Computed values

PBEsol (partly with r2SCAN force constants) + T-matrix and Boltzmann transport predicts that I on As's site in zinc-blende GaAs (F-43m) (charge +2, no free-carrier scattering, 1e20 defects/cm³) (remark: the same calculation in r2SCAN missed its lab check on dopants that give free carriers; the defect's scattering is probably a little low) has an average inverse relaxation time for phonon-defect scattering at 0.5 THz (force-constant change ΔK only) of 0.054 ns⁻¹, an average inverse relaxation time for phonon-defect scattering at 1 THz (force-constant change ΔK only) of 1.2 ns⁻¹, an average inverse relaxation time for phonon-defect scattering at 1.5 THz (force-constant change ΔK only) of 19 ns⁻¹, an average inverse relaxation time for phonon-defect scattering at 2 THz (force-constant change ΔK only) of 46 ns⁻¹, an average inverse relaxation time for phonon-defect scattering at 3 THz (force-constant change ΔK only) of 28 ns⁻¹ and an average inverse relaxation time for phonon-defect scattering at 4 THz (force-constant change ΔK only) of 190 ns⁻¹.
rev-vdW-DF2//r2SCAN+rVV10 predicts that AlMe2Cl adsorbed on AlN(0001), with three F for every four top Al atoms (molecular adsorption, coverage 1.00 nm⁻²) (remark: not checked against measurements; the slab has an unscreened polarization field; counts from the monomer, though the vapour can be largely dimers; at best metastable, as a reacted form is lower in r2SCAN+rVV10; a bond of the surface opens) has an E_slab+ads − E_slab − E_ads,free of -2.81 eV.
r2SCAN-D4//ωB97X-D3(BJ) predicts that gaseous NiHI (name: hydridoiodonickel) (remark: not checked against measurements; an electronic state is unsure) has a VIE of 9.44 eV, an IE_ad (rearranged cation structure) of 8.60 eV and an adiabatic electron affinity (AEA) of 2.45 eV.
RPBE ΔSCF on r2SCAN+rVV10 geometries predicts that an O atom (bonded to C, and to 2 W of the surface) of intact adsorbed acetic acid on bare W(110) (coverage 0.88 per nm²) (remark: not checked against measurements; at best metastable, as a reacted form is lower) has an O 1s core-electron binding energy shift (ΔCEBE) relative to O bound to C in an isolated AcOH molecule once the adsorbate-free substrate's work function is added of -1.80 eV.
r2SCAN on HSE06 geometries gives a nearest-neighbor Al_Ti–V_O pair in rutile titanium dioxide (No. 136) (charge 0, spin 1/2, about C1 symmetry, nucleus: Ti with 6 O at 1.91 to 2.01 Å, 3.54 Å from the atom with the most spin) (remark: hardly checked against measurements for such a metal; much of the isotropic part may be the PAW potential's error; the orbital term is left out, and may be large; in a test radical the isotropic part was over 25% off the all-electron value) a ⁴⁷Ti isotropic hyperfine coupling constant of -2.91 MHz.
a collision-limit estimate on ωB97M(2)//PBE0-D3(BJ) gives the gas-phase reaction MoO2(Me-amd)2 → MoO2(Me-amd) + Me-amd (Me-amd: N,N'-dimethylacetamidinato) (remark: not checked against measurements) a log10 of an upper bound on the high-pressure rate constant in s⁻¹ at 200 °C of -12.1, a log10 of an upper bound on the high-pressure rate constant in s⁻¹ at 300 °C of -6.3 and a log10 of an upper bound on the high-pressure rate constant in s⁻¹ at 400 °C of -2.3.
transition-state theory on r2SCAN+rVV10 gives the reaction H* + Cl* → HCl(g) (recombinative desorption) at the two atoms of one dimer (Ge-H and Sn-Cl) on H/Ge(001)-(2×1), H-covered everywhere but the reaction site (A = 2.56 nm² per surface cell) (remark: this method missed its lab check on barriers; the products lie above the transition state) a log10 of k in 1/s for the activated step at a temperature of 300 °C of -1.5, a log10 of k in 1/s for the activated step at a temperature of 400 °C of 0.6 and a log10 of k in 1/s for the activated step at a temperature of 500 °C of 2.2.
vdW-DF2 predicts that As(NMe2)3 adsorbed on bare Cu(111) (molecular adsorption, coverage 1.14 nm⁻²) has a shortest As(adsorbate)-Cu(surface) bond length of 2.77 Å.
ωB97M-V//r2SCAN+rVV10 gives the reaction Ru(chd)(CO)3 → Ru(chd)(CO)2* + CO (Ru(chd)(CO)3 = tricarbonyl(1,3-cyclohexadiene)ruthenium) on methylated amorphous SiO2 with 2.8 Si-CH3/nm² and 1.4 OH/nm² (model of SiOCH) (A = 1.45 nm² per cell) (remark: r2SCAN+rVV10 missed its lab check on barriers; one patch of a glass that a learned potential made; the slab may have a lower form) an activation barrier from the adsorbed state of 1.59 eV and a transition-state energy referenced to the reactants at infinite separation of 0.89 eV.
r2SCAN-D4//ωB97X-D3(BJ) gives gaseous RuH2(PF3)4 (name: dihydridotetrakis(trifluorophosphine)ruthenium) (remark: not checked against measurements) a VIE of 10.13 eV, an adiabatic ionization energy (AIE) of 8.86 eV, an adiabatic electron affinity (AEA) of 0.92 eV and a vertical electron detachment energy of the anion of 3.55 eV.
PBEsol on r2SCAN geometries predicts that glide on (111) with slip vector 1/2[1-10] in gallium phosphide (No. 216) (shuffle-set slip, ε_zz = −3% (z along the slip-plane normal), with the work term for the corresponding constant stress) (remark: not checked against measurements) has an unstable stacking fault energy γ_usf with in-plane relaxation also allowed of 1211 mJ/m².
PBEsol on r2SCAN+rVV10 geometries gives a free-standing (100) film of 8 cation layers cut from tetragonal (P42/nmc) Hf0.5Zr0.5O2 (indexed on a 3.6 × 3.6 × 5.2 Å cell, Hf and Zr in alternate planes, with 3 H2O taken up on each face per 37 Å² cell) (remark: not checked against measurements; it may have no barrier to the lower form; some molecules are loosely bound and turn easily; sensitive to the arrangement of H; only metastable) a vacuum-level difference ΔE_vac between the two sides (absolute value) of 0.02 eV.
ωB97M-V//ωB97X-D3(BJ) gives the gas-phase dissociation SiF3(OH)⁻ → SiF2(OH)⁻ + F (remark: not checked against measurements; the ion is at best metastable) a dissociation energy at 0 K of 4.22 eV.
HSE06 on r2SCAN geometries predicts that an In atom (bonded to 6 O; 3.28 Å from the defect) at an O vacancy holding one H (charge -1; as H on metal; the missing O was bonded to 1 In, 2 Ga and 1 Zn; nearest metals Ga at 1.8 Å, In at 2.0 Å, In at 2.2 Å, Zn at 2.5 Å and In at 3.2 Å) in amorphous In-Ga-Zn oxide (In:Ga:Zn = 1:2:1) (remark: such values missed their lab check, which had only other elements; a learned potential made the glass; the structure isn't a minimum in HSE06; metals trap two of the electrons, and in HSE06 such forms are almost never as stable as charge +1) has a ¹¹⁵In NQCC (C_Q) of -290 MHz.
HSE06 on r2SCAN geometries gives an O atom (bonded to 2 In and 2 Zn; to 1 In and 2 Zn without the defect; 3.79 Å from the defect) at an O vacancy (charge 0; the missing O was bonded to 4 In; nearest metals In at 1.7 Å, In at 1.9 Å, In at 2.1 Å, In at 2.6 Å and Zn at 3.2 Å) in amorphous indium gallium zinc oxide with an atomic ratio of In:Ga:Zn = 5:1:3 (remark: such values missed their lab check; a learned potential made the glass; it may ionize in a larger cell) a ¹⁷O NMR quadrupolar coupling parameter C_Q of -1.73 MHz.
optB88-vdW//r2SCAN+rVV10 gives the reaction O-H* + HfCl4 → O-HfCl3* + HCl at a full inhibitor layer of bis(dimethylamino)dimethylsilane (bound by SiMe2(NMe2)2 + H* → SiC4H12N* + C2H7N; 1.7 per nm²) on amorphous HfO2 with 6.7 OH per 100 Å² of surface (A = 1.19 nm² per cell) (remark: not checked against measurements; one patch of a glass that a learned potential made; other bonds change too) an E(adsorbed products) − E(separated reactants) of -2.20 eV and a reaction energy from the separated reactants to the separated products of -1.76 eV.